Task: estimate the TASK result for intermetallic Ru7Co (Fm-3m).
Answer: mean density of states in a window of roughly ±0.2 eV centred on EF 0.988 states/eV per atom

Q: What does HISS give for intermetallic NiCu5 (Cmmm) (at 5 GPa)?
A: The mean density of states in a window of roughly ±0.2 eV centred on EF is 0.214 states/eV per atom.

Q: What does DFT (r2SCAN) give for intermetallic Mn5Pd (Amm2) (on the lattice of Mn5Co)?
A: The mean density of states in a window of roughly ±0.2 eV centred on EF is 1.098 states/eV per atom.

Q: What does LDA+SOC give for Y4AsSb2Se (P2/m)?
A: The mean density of states in a window of roughly ±0.2 eV centred on EF is 0.261 states/eV per atom.

Q: What does DFT-PBEsol give for ScHfN (scandium hafnium nitride) (P-6m2) (at 10 GPa)?
A: The mean density of states in a window of roughly ±0.2 eV centred on EF is 0.352 states/eV per atom.

Task: estimate the HSEsol result for SiC (carborundum) (P-4m2).
Answer: mean density of states in a window of roughly ±0.2 eV centred on EF 0.174 states/eV per atom

Task: estimate the DFT (r2SCAN) result for MnRu5Ga4 (P4/mmm).
Answer: mean density of states in a window of roughly ±0.2 eV centred on EF 0.652 states/eV per atom, spin polarization P close to the Fermi level 33.52 %, modulus of rigidity (Hill average) 111.2 GPa, Hill-averaged Young's modulus 285.7 GPa, c11 336.4 GPa and c12 160.8 GPa

Q: What does mBEEF give for intermetallic Mg3LaHf2 (P4/mmm) (remark: doubtful)?
A: The mean density of states in a window of roughly ±0.2 eV centred on EF is 0.988 states/eV per atom.

Q: What does DFT-PBEsol give for Ag2TiN2 (silver titanium nitride) (P-3m1)?
A: The mean density of states in a window of roughly ±0.2 eV centred on EF is 0.246 states/eV per atom, the modulus of rigidity (Hill average) is 46.04 GPa, the Hill-averaged Young's modulus is 126.5 GPa, the c11 is 297.6 GPa, the c12 is 116.8 GPa and the c13 is 115.6 GPa.

Q: What does MS-B86bl give for Hf3Zr2N4 (C2/m)?
A: The mean density of states in a window of roughly ±0.2 eV centred on EF is 0.352 states/eV per atom.

Task: estimate the BEEF-vdW result for Sr2Mn2OSe2F2 (I4/mmm) (no spin).
Answer: mean density of states in a window of roughly ±0.2 eV centred on EF 0.859 states/eV per atom

Task: estimate the hybrid DFT (HSE06) result for Tl2Sc2As2O (I4/mmm) (on the lattice of K2Sc2As2O).
Answer: mean density of states in a window of roughly ±0.2 eV centred on EF 0.077 states/eV per atom

Q: What does DFT (r2SCAN) give for Al3As2Sb (Immm)?
A: The mean density of states in a window of roughly ±0.2 eV centred on EF is 0.290 states/eV per atom.

Task: estimate the DFT-PBEsol result for intermetallic ZrIrZn5 (P4/mmm).
Answer: mean density of states in a window of roughly ±0.2 eV centred on EF 0.381 states/eV per atom

Task: estimate the HISS result for UMn2Ge2 (I4/mmm).
Answer: mean density of states in a window of roughly ±0.2 eV centred on EF 0.259 states/eV per atom, spin polarization P close to the Fermi level -8.41 % and maximum local spin moment 4.215 Bohr magnetons

Task: estimate the LDA+SOC result for AlB2-type NbB2 (P6/mmm).
Answer: mean density of states in a window of roughly ±0.2 eV centred on EF 0.330 states/eV per atom and average band velocity magnitude at EF 8.325 10⁵ m/s

Task: estimate the DFT-PBEsol result for PtAuAg2 (R-3m).
Answer: mean density of states in a window of roughly ±0.2 eV centred on EF 0.339 states/eV per atom and average band velocity magnitude at EF 9.541 10⁵ m/s

Q: What does rev-vdW-DF2 give for ZrAl5C4 (P3m1)?
A: The mean density of states in a window of roughly ±0.2 eV centred on EF is 0.310 states/eV per atom.

Task: estimate the optB88-vdW result for intermetallic Nb3WMo3 (Fmm2) (-2.25% uniaxial strain along [010]).
Answer: mean density of states in a window of roughly ±0.2 eV centred on EF 0.614 states/eV per atom

Q: What does v2-sregTM give for La2Ir3GaSi4 (lanthanum iridium gallium silicide) (P-4m2) (at 3 GPa)?
A: The mean density of states in a window of roughly ±0.2 eV centred on EF is 0.630 states/eV per atom.

Q: What does hybrid DFT (HSE06) give for UMo4C4 (uranium molybdenum carbide) (I4/m)?
A: The mean density of states in a window of roughly ±0.2 eV centred on EF is 0.429 states/eV per atom.

Task: estimate the HISS result for ScNb3C2P2 (P3m1) (+1% uniaxial strain along [1-100]).
Answer: mean density of states in a window of roughly ±0.2 eV centred on EF 0.174 states/eV per atom, strain energy 1.159 meV/atom and longitudinal stress in uniaxial tension (+) or compression (−) 2.924 GPa

Task: estimate the DFT (LDA) result for HfPd2In (P4/mmm).
Answer: mean density of states in a window of roughly ±0.2 eV centred on EF 0.505 states/eV per atom and average band velocity magnitude at EF 4.067 10⁵ m/s

Q: What does MS-B86bl give for intermetallic CrRh5 (P4/mmm) (-1.2% uniaxial strain along [100])?
A: The mean density of states in a window of roughly ±0.2 eV centred on EF is 1.044 states/eV per atom, the strain energy is 3.178 meV/atom and the longitudinal stress in uniaxial tension (+) or compression (−) is -6.139 GPa.

Q: What does r2SCAN+SOC give for BaZnPb6 (P4/mmm) (on the lattice of BaZnIn6) (remark: doubtful)?
A: The mean density of states in a window of roughly ±0.2 eV centred on EF is 0.379 states/eV per atom.

Task: estimate the r2SCAN+D3(BJ) result for V2Se3 (vanadium selenide) (C2/m) (-0.8% uniaxial strain along [010]) (remark: doubtful: the average over energy may be far from the value at the Fermi level itself, and can even change the other way).
Answer: mean density of states in a window of roughly ±0.2 eV centred on EF 0.360 states/eV per atom

Q: What does DFT (LDA) give for intermetallic HgCu7 (Fm-3m)?
A: The mean density of states in a window of roughly ±0.2 eV centred on EF is 0.298 states/eV per atom.

Task: estimate the r2SCAN+rVV10+SOC result for ZrTaSe2Te2 (P-3m1) (at 1.5 GPa).
Answer: mean density of states in a window of roughly ±0.2 eV centred on EF 0.462 states/eV per atom

Q: What does DFT (LDA) give for Zr5Si4 (zirconium silicide) (R-3m)?
A: The mean density of states in a window of roughly ±0.2 eV centred on EF is 0.356 states/eV per atom.

Q: What does SOGGA give for MnVB6 (manganese vanadium boride) (Cm)?
A: The mean density of states in a window of roughly ±0.2 eV centred on EF is 0.295 states/eV per atom, the spin polarization P close to the Fermi level is -1.00 % and the maximum local spin moment is 0.738 Bohr magnetons.

Task: estimate the DFT (r2SCAN) result for intermetallic AlGa2 (I4/mmm).
Answer: mean density of states in a window of roughly ±0.2 eV centred on EF 0.370 states/eV per atom and average band velocity magnitude at EF 13.14 10⁵ m/s

Task: estimate the DFT (r2SCAN) result for intermetallic Ir2CoNiAl4 (P4/mmm).
Answer: mean density of states in a window of roughly ±0.2 eV centred on EF 0.376 states/eV per atom